Simulation summary

| Compound | Case | Functional | Remark | Initial-state O 1s core-level binding energy shift relative to the O average in the defect-free film [eV] | O 1s binding energy shift without final-state effects, relative to the same atom in the absence of the defect [eV] |
|---|---|---|---|---|---|
| amorphous Ga-Zn mixed oxide with a molar Ga-to-Zn ratio of 1:5 | O atom (bonded to 4 Zn; 2.86 Å from the defect) at interstitial H (charge +1; as a hydroxyl; nearest metals Zn at 2.5 Å, Zn at 2.5 Å, Ga at 2.7 Å, Zn at 2.9 Å and Zn at 3.3 Å) | r2SCAN | not checked against measurements; a learned potential made the glass; without the cell's charged background, about 0.2 eV higher per unit of positive charge; with the core hole its sign may differ | 0.03 | 0.09 |
| amorphous Ga-Zn mixed oxide with a molar Ga-to-Zn ratio of 2:1 | O atom (bonded to 3 Ga; 2.61 Å from the defect) at an O vacancy (charge 0; the missing O was bonded to 2 Ga and 1 Zn; nearest metals Ga at 1.2 Å, Ga at 1.5 Å, Zn at 2.7 Å, Ga at 3.5 Å and Zn at 3.6 Å) | r2SCAN | not checked against measurements; a learned potential made the glass; includes a lasting rearrangement of the glass; with the core hole its sign may differ | 0.62 | -0.02 |
| amorphous Ga-Zn mixed oxide with a molar Ga-to-Zn ratio of 5:1 | O atom (bonded to 2 Ga and 1 Zn; 2.56 Å from the defect) at interstitial H (charge -1; as H on metal; nearest metals Ga at 1.5 Å, Ga at 2.5 Å, Ga at 2.8 Å, Ga at 2.9 Å and Ga at 2.9 Å) | r2SCAN | not checked against measurements; a learned potential made the glass; usually not the lowest form at this charge; includes a lasting rearrangement of the glass; without the cell's charged background, about 0.2 eV higher per unit of positive charge; with the core hole its sign may differ | -0.55 | -0.10 |
| amorphous mixed oxide of indium, gallium and zinc in the atomic proportions 3:1:1 | O atom (bonded to 1 In and 2 Ga; 3.78 Å from the defect) at interstitial H (charge -1; as a hydroxyl; nearest metals Ga at 2.4 Å, In at 2.5 Å, In at 2.6 Å, Ga at 2.9 Å and In at 3.1 Å) | r2SCAN | not checked against measurements; a learned potential made the glass; it may ionize in a larger cell; metals trap two of the electrons, and in HSE06 such forms are almost never as stable as charge +1; includes a lasting rearrangement of the glass; without the cell's charged background, about 0.2 eV higher per unit of positive charge; with the core hole its sign may differ | 0.31 | 0.11 |
| amorphous Ga-Zn oxide (Ga:Zn = 1:1) | O atom (bonded to 2 Ga and 2 Zn; 3.11 Å from the defect) at interstitial H (charge -1; as a hydroxyl; nearest metals Zn at 2.2 Å, Zn at 2.4 Å, Ga at 2.5 Å, Ga at 3.0 Å and Ga at 3.0 Å) | r2SCAN | not checked against measurements; a learned potential made the glass; metals trap two of the electrons; includes a lasting rearrangement of the glass; without the cell's charged background, about 0.2 eV higher per unit of positive charge; with the core hole its sign may differ | 0.14 | -0.22 |
| amorphous In-Ga-Zn oxide (In:Ga:Zn = 3:1:2) | O atom (bonded to 2 In and 2 Zn; 4.00 Å from the defect) at two interstitial H from a split H2 (charge 0; as one H on metal and a hydroxyl; the metals nearest to either H are Zn at 1.6 Å, Zn at 1.9 Å, Ga at 2.3 Å, Zn at 2.5 Å and In at 2.7 Å) | r2SCAN | not checked against measurements; a learned potential made the glass; includes a lasting rearrangement of the glass; with the core hole its sign may differ | 0.74 | 0.22 |
| amorphous In-Ga oxide (In:Ga = 1:1) | O atom (bonded to 2 In and 2 Ga; 3.05 Å from the defect) at an O vacancy (charge 0; the missing O was bonded to 3 Ga; nearest metals Ga at 1.5 Å, Ga at 1.6 Å, Ga at 2.4 Å, In at 3.4 Å and Ga at 3.4 Å) | r2SCAN | not checked against measurements; a learned potential made the glass; with the core hole its sign may differ | 0.12 | -0.07 |
| amorphous mixed oxide of indium, gallium and zinc in the atomic proportions 1:4:1 | O atom (bonded to 2 Ga and 2 Zn; to 3 Ga and 1 Zn without the defect; 2.79 Å from the defect) at interstitial H (charge -1; as a hydroxyl; nearest metals Zn at 2.4 Å, Ga at 2.5 Å, In at 2.6 Å, Zn at 2.7 Å and Zn at 2.7 Å) | r2SCAN | not checked against measurements; a learned potential made the glass; it may ionize in a larger cell; metals trap two of the electrons, and in HSE06 such forms are almost never as stable as charge +1; without the cell's charged background, about 0.2 eV higher per unit of positive charge; with the core hole its sign may differ | -0.01 | 0.14 |
| amorphous In-Zn oxide (In:Zn = 1:2) | O atom (bonded to 2 In and 2 Zn; 2.90 Å from the defect) at interstitial H (charge +1; as a hydroxyl; nearest metals Zn at 2.4 Å, Zn at 2.4 Å, Zn at 2.5 Å, Zn at 2.6 Å and In at 2.6 Å) | r2SCAN | not checked against measurements; a learned potential made the glass; without the cell's charged background, about 0.2 eV higher per unit of positive charge; with the core hole its sign may differ | 0.14 | -0.01 |
| amorphous In-Zn mixed oxide with a molar In-to-Zn ratio of 2:1 | O atom (bonded to 4 In; 2.60 Å from the defect) at an O vacancy (charge 0; the missing O was bonded to 3 In; nearest metals In at 1.6 Å, In at 2.0 Å, In at 2.4 Å, Zn at 3.1 Å and In at 3.5 Å) | r2SCAN | not checked against measurements; a learned potential made the glass; with the core hole its sign may differ | 0.48 | 0.53 |
| amorphous mixed oxide of indium, gallium and zinc in the atomic proportions 5:1:6 | O atom (bonded to 3 In and 1 Zn; 3.00 Å from the defect) at an O vacancy with one H 2.5 Å away (charge -1; as H on metal; the missing O was bonded to 2 In and 2 Zn; the metals nearest to the vacant site are In at 1.6 Å, In at 1.9 Å, In at 2.5 Å, Zn at 2.5 Å and Zn at 2.8 Å) | r2SCAN | not checked against measurements; a learned potential made the glass; it may ionize in a larger cell; metals trap two of the electrons, and in HSE06 such forms are almost never as stable as charge +1; includes a lasting rearrangement of the glass; without the cell's charged background, about 0.2 eV higher per unit of positive charge; with the core hole its sign may differ | 0.44 | 0.04 |
| amorphous In-Ga mixed oxide with a molar In-to-Ga ratio of 1:2 | O atom (bonded to 1 In and 2 Ga; 2.73 Å from the defect) at an O vacancy holding one H (charge +1; as H on metal; the missing O was bonded to 2 In and 1 Ga; nearest metals Ga at 1.7 Å, In at 2.1 Å, In at 2.3 Å, Ga at 3.4 Å and Ga at 3.5 Å) | r2SCAN | not checked against measurements; a learned potential made the glass; without the cell's charged background, about 0.2 eV higher per unit of positive charge; with the core hole its sign may differ | 0.87 | 0.52 |